First-principles data

At the ωB97M-V/SMD//B3LYP-D4 with no outer waters level, the aqueous conversion of [Zn(C4H5NO4)(H2O)3] (octahedral, singlet, ligand bound by 1 amine N and 2 carboxyl O) to [Zn(C4H5NO4)(H2O)2] (trigonal bipyramidal, singlet, ligand bound by 1 amine N and 2 carboxyl O) (balanced by liquid water; ligand, in any protonation state: iminodiacetate) (remark: not checked against measurements) shows a standard Gibbs energy change at 25 °C of -0.8 kJ/mol.
According to transition-state theory on rev-vdW-DF2//r²SCAN+rVV10, the reaction BuCN → C5H8N* + H* (by C-H scission; BuCN = pentanenitrile) on bare copper(111) (0.88 nm² periodic slab, gas held at 10 Pa) (remark: this method missed its lab check on sticking probabilities) has a Arrhenius activation energy of the reaction from the adsorbed state (250 °C) of 1.06 eV, a log10 of the rate constant of the reaction from the adsorbed state in s⁻¹ (250 °C) of 3.0, a log10 of the reverse rate constant in s⁻¹ (250 °C) of 9.6 and a log10 of the reaction probability per collision (250 °C) of -8.2.
At the transition-state theory on rev-vdW-DF2//r²SCAN+rVV10 (no better than guessing on published processes) level, the initial uptake of bis(cyclopentadienyl)dimethylhafnium after the inhibitor bis(dimethylamino)dimethylsilane (100 Pa; a full layer wherever it stays) on bare Cu(111) versus amorphous SiO2 with 4.1 OH per nm² (precursor at 10 Pa) (remark: this method missed its lab check on sticking probabilities; first steps on ideal surfaces, not a film's selectivity; one patch of a glass that a learned potential made; the limits are for a further step that takes 1 s or no time; the slab has a lower form; this approach missed its lab check on selectivity; uptake on Cu(111) may be too high; uptake on SiO2 is rough) shows a lower limit of log10 of the uptake rate on Cu(111) over that on SiO2 (150 °C) of 4.5, a lower limit of log10 of the uptake rate on Cu(111) over that on SiO2 (250 °C) of 3.5, a upper limit of log10 of the uptake rate on Cu(111) over that on SiO2 (150 °C) of 10.1 and a upper limit of log10 of the uptake rate on Cu(111) over that on SiO2 (250 °C) of 8.3.
According to r²SCAN on r²SCAN+rVV10 geometries, an N atom (bonded to H, C and Si, and to Hf of the surface; one of 2 alike) of intact adsorbed SiH2(NHtBu)2 on monoclinic HfO2(-111) hydroxylated to 2.3 bridged and 2.3 terminal OH groups/nm² (θ = 0.76 nm⁻²) has a Bader charge of N (ground state) of -1.45 e, a Bader charge of N (with the core hole, counting its charge) of -1.33 e and an adsorbate's gain of Bader electrons with the core hole (which overstates the charge transfer) of 0.23.
At the rev-vdW-DF2 level, the band of the twist of SiH2 bonded to I and N (mixed with the bend of NH bonded to two Si; skeletal bend at SiH2 bonded to I and N; one mode per cell) at the reacting site after the step N-H* + SiH2I2 → N-SiH2I* + HI on β-Si3N4(0001) with 6.0 NH2 and 6.0 NH per nm² (1.5 nm² cell) (remark: such values missed their lab check in r2SCAN+rVV10; the product may have lower forms) shows a harmonic wavenumber of 791 cm-1.
At the PBE0-D3(BJ)//ωB97X-D3(BJ) level, the gas-phase dissociation SiH3(SiMe3) → SiH2(SiMe3) + H (remark: not checked against measurements) shows a bond dissociation energy at 0 K of 3.56 eV.
According to RPBE, Co substituting for Ni at the Σ3 (112)[1-10] symmetric tilt grain boundary in CsCl-type NiAl (one solute atom per 0.80 nm²) (remark: not checked against measurements) has a segregation energy from a substitutional site in bulk NiAl (negative if bound) (most stable site) of -0.02 eV.
At the RPBE//rev-vdW-DF2 level, the reaction Ru(C2H5)Cl3* → Ru(C2H4)Cl3* + H* on Al-terminated RuAl(100) shows an activation barrier from the adsorbed reactant of 1.63 eV.